Calculated properties

r²SCAN+rVV10 run on ZrTe4 in P4/mcc, #124 (remark: without scattering by electrons; metallic, and in good metals electrons carry most of the heat; the lattice part leaves out scattering by electrons, so may be too high) finished: electronic part of the thermal conductivity (WF law, r2SCAN, 300 K) = 8.10 W/m·K, lattice thermal conductivity along the a axis at room temperature from the Boltzmann transport equation with r2SCAN = 3.83 W/m·K, phonon thermal conductivity along b at room temperature from r²SCAN Boltzmann transport calculations = 3.83 W/m·K, lattice thermal conductivity κL in the c direction at room temperature from the phonon BTE with the r2SCAN functional = 6.26 W/m·K, direction-averaged phonon thermal conductivity of the isotopically pure crystal at room temperature from the Boltzmann transport equation with r2SCAN = 4.72 W/m·K, highest principal lattice thermal conductivity (LTC) at room temperature from an r2SCAN phonon BTE calculation = 6.26 W/m·K
G0W0@r²SCAN (with r²SCAN's spin-orbit coupling added) run on Hg3BeTe4 in P-43m, #215 finished: calculated G0W0+SOC direct band gap = 0.59 eV, smallest vertical gap minus band gap by single-shot GW including spin-orbit effects = 0.00 eV
r²SCAN run on ordered LiSn0.5Ge0.5S2 in Cm, #8 finished: ΔHf = -0.88 eV per atom
r²SCANh run on CdZn2S3 in Fdd2, #43 finished: ε(0) = 8.6